| compound | symmetry | case | theory | remark | result |
|---|---|---|---|---|---|
| gaseous IrCp(NH3) | - | name: ammine(cyclopentadienyl)iridium | ωB97M-V//ωB97X-D3(BJ) | not checked against measurements | ionisation energy (vertical) 5.74 eV; adiabatic IP 5.62 eV; adiabatic electron affinity (rearranged anion) 0.15 eV; anion vertical detachment energy (after anion rearrangement) 0.66 eV |
| interstitial H near the interface of SiO2 on Si(111) | - | 5.3 Å into the amorphous SiO2 from interface 2, bonded to 1 O at charge +1, bonded to 1 Si at charge -1 | HSE | one site in one model; a metastable level; this method missed its lab check; includes rebonding | mass-weighted distortion ΔQ (0/-1) 7.9 amu^½ Å |
| amorphous In-Ga-Zn oxide (In:Ga:Zn = 4:2:3) | - | Zn atom (neighbours O at 1.90, 1.97, 2.04 and 2.15 Å; H at 1.72 Å; nearest metal Zn at 2.76 Å; 1.72 Å from the defect) at interstitial H (charge 0; as H on metal; nearest metals Zn at 1.7 Å, In at 2.4 Å, Zn at 3.0 Å, In at 3.2 Å and Zn at 3.2 Å) | HSE06 on r²SCAN geometries | a learned potential made the glass; the structure isn't a minimum in HSE06; the isotropic part lacks core polarization; this form is never the stable one in HSE06 | contact hyperfine coupling to the Zn-67 nucleus -80.0 MHz; principal ⁶⁷Zn hyperfine coupling constant of smallest magnitude -61.0 MHz; intermediate-magnitude principal value of the ⁶⁷Zn hyperfine tensor -79.0 MHz; ⁶⁷Zn hyperfine tensor eigenvalue of greatest magnitude -100 MHz |
| B–As pair (neutral atoms, isolated) | - | lowest electronic state found, relative to the separate atoms | scalar-relativistic Hartree-Fock | not checked against measurements | potential energy of interaction with the atoms 0.35 Å apart 976.6 eV; potential energy of interaction with the atoms 0.4 Å apart 704.8 eV; potential energy of interaction with the atoms 0.45 Å apart 506.5 eV; potential energy of interaction with the atoms 0.5 Å apart 367.9 eV; potential energy of interaction with the atoms 0.6 Å apart 204.5 eV; potential energy of interaction with the atoms 0.7 Å apart 121.9 eV |
| gaseous AlH(OSiMe3) | - | name: hydrido(trimethylsiloxo)aluminium | binary-encounter-Bethe (BEB) theory on Hartree-Fock orbitals with an ωB97M-V threshold | not checked against measurements | peak electron-impact total ionization cross section (TICS) 16.4 Å²; incident electron energy at maximum ionization cross section 70 eV |
| a-InGaZnO<sub>4</sub> model prepared by cooling at 270 K/ps | - | O atom (bonded to 2 Ga and 2 Zn; 3.60 Å from the defect) at an O vacancy holding one H (charge -1; as H on metal; the missing O was bonded to 1 In, 1 Ga and 2 Zn; nearest metals Zn at 1.8 Å, In at 2.0 Å, Ga at 2.2 Å, Zn at 2.3 Å and In at 3.4 Å) | HSE06 on r²SCAN geometries | such values missed their lab check; a learned potential made the glass; it may ionize in a larger cell; metals trap two of the electrons, and in HSE06 such forms are almost never as stable as charge +1; includes a lasting rearrangement of the glass | C_Q (e²qQ/h) of ¹⁷O 4.52 MHz |
| α-cristobalite SiO2(101) with 4.9 Si-CH3 per nm² | - | recoil ejection of CH3 from the surface, kick along the outward normal to the group CH3 as a whole, which has 1 C-Si bond to the surface and whose C lies 0.70 Å below the highest atom, 1.63 nm² cell at 0 K | r²SCAN | not checked against measurements | energy cost of removing a neutral CH<sub>3</sub> group with both fragment and surface held rigid 4.49 eV |
| gas-phase dissociation GeMe2F⁺ → GeMe2 + F⁺ | - | - | ωB97M-V//ωB97X-D3(BJ) | not checked against measurements; a structure keeps a stray imaginary mode | E<sub>diss</sub> at 0 K 14.74 eV |
| aqueous conversion of [Cu(C2O4)2(H2O)]²⁻ (square pyramidal, doublet, ligand bound by 4 carboxyl O) to [Cu(C2O4)2]²⁻ (square planar, doublet, ligand bound by 4 carboxyl O) | - | balanced by liquid water; ligand, in any protonation state: oxalate | PBE0-D3(BJ)/SMD//B3LYP-D4 with no outer waters | not checked against measurements | change in standard Gibbs free energy at 25 °C -3.1 kJ/mol |
| BHN(CH<sub>3</sub>)<sub>2</sub>/Mo(111) | - | - | RPBE//rev-vdW-DF2 | the same calculation in rev-vdW-DF2 missed its lab check | reaction energy of formation from gaseous BH<sub>3</sub>, NH<sub>3</sub>, CH<sub>4</sub> and H<sub>2</sub> 0.12 eV |
| a single Mo adatom on Ru(0001) under 3% of biaxial compression | - | - | r²SCAN+rVV10 | not checked against measurements | lowest hopping diffusion barrier 0.565 eV |
| Si(001)-(2×1)-Cl surface with the in-plane lattice strained −3.0% from its unstrained value | - | reaction GeH4(g) + Cl* → H* + GeH3Cl(g) (exchange with a surface group; the two bonds swap partners) at a surface Si atom, 2.22 nm² cell | ωB97M-V//r²SCAN+rVV10 with a CCSD(T) cluster correction | not checked against measurements; includes a rearrangement after desorption | energy of desorption of the gaseous product -0.11 eV |
| HfRhSn | P-62m | r2SCAN structure | PBEsol + Boltzmann transport with a constant mean free path | the same calculation in r2SCAN missed its lab check; so anisotropic that a polycrystal's value can lie far from the mean; numerically unsure, as it hardly conducts in one direction | ordinary Hall coefficient R<sub>0</sub> at 295 K in a weak field parallel to a (negative for electron-like carriers) 6.41 ×10⁻¹⁰ m³/C; 295 K low-field ordinary Hall coefficient (B along c, electrons negative, holes positive) -109 ×10⁻¹⁰ m³/C; orientation-averaged normal Hall coefficient at 295 K (low field, negative for n-type conduction) -32.0 ×10⁻¹⁰ m³/C |
| one Pb atom on free-standing pristine monolayer InSe | - | - | RPBE on r²SCAN+rVV10 geometries | not checked against measurements | E<sub>b</sub> for penetration through the sheet, from the landing site 2.23 eV |
| Nb | Im-3m | jump of one solute Ag atom into a neighboring Nb vacancy, 2.86 Å jump with fractional vector 0.5, 0.5, 0.5 | LAK + a wind-force scattering model | the same calculation in r2SCAN missed its lab check; its sign is often wrong in transition metals | K (= Z*<sub>w</sub>·ρ, j ∥ jump direction, negative along the electron flow) 41 μΩ·cm |
| gaseous GeMe3(CF3) | - | name: trimethyl(trifluoromethyl)germane | binary-encounter-Bethe (BEB) theory on Hartree-Fock orbitals with an ωB97M-V threshold | not checked against measurements | Maxwellian EII rate coefficient at kT_e = 2 eV 2e-16 m³/s; Maxwellian EII rate coefficient at kT_e = 3 eV 1.9e-15 m³/s; Maxwellian EII rate coefficient at kT_e = 5 eV 1.5e-14 m³/s; Maxwellian EII rate coefficient at kT_e = 10 eV 8.9e-14 m³/s |